First-principles data

| crystal | case | functional | remark | mean adsorption energy per adsorbate (negative if bound) (5.9 per nm²) [eV] |
|---|---|---|---|---|
| NO overlayer on Ru(0001) | 1.02 nm² surface supercell | RPBE//rev-vdW-DF2 | lies above a mixture of thinner and denser layers in rev-vdW-DF2 | -1.98 |